Calculated properties

When orthorhombic Co₃Li₅O₈ in F222 is calculated with r²SCAN+U, the ΔEf is -1.65 eV/atom.

When rhombohedral Mn₂GeTcO₆ in R3 is calculated with r²SCAN+U, the ΔEf is -1.93 eV/atom.

We ran r²SCAN on orthorhombic potassium metastannate in Cmcm and found that its ΔEf is -1.77 eV/atom.

When tetragonal InHoH in P4/mmm is calculated with r²SCAN (remark: 4f moments left out), the magnetic moment per atom is 0.16 μB/atom.

When hexagonal TaNdN₂ in P6₃/mmc is calculated with GGA-PBE, the V/N is 13.1 Å^3/atom.

When tetragonal Ni₂ZnF₆ in P4₂/mnm is calculated with r²SCAN, the modulus of rigidity (G) is 41 GPa and the elastic modulus is 110 GPa.

We ran r²SCAN+rVV10 on rhombohedral Zr₂AsTe₂ in R3̄m and found that its V/N is 26.2 Å^3/atom.

When K3Ag3As2 in R-3m is calculated with HSE06, the theoretical band-gap energy is 1.82 eV.

We ran GGA-PBE on monoclinic CdPb₂TeO₆ in P2₁/c and found that its V/N is 14.7 Å^3/atom.

When trigonal FeSb₂O₆ in P3̄1m is calculated with r²SCAN+U, the largest atomic magnetic moment is 3.57 Bohr magnetons, the μ_0M_s is 0.00 T and the energy of the lowest non-ferromagnetic order relative to the ferromagnetic state is -4 meV per magnetic atom.

We ran GGA-PBE on NaLa(CO3)2 in Pmc21 and found that its V/N is 14.8 Å^3/atom.

When tetragonal AlInMgTe₄ in I4̄ is calculated with r²SCAN+rVV10, the V/N is 33.5 Å^3/atom.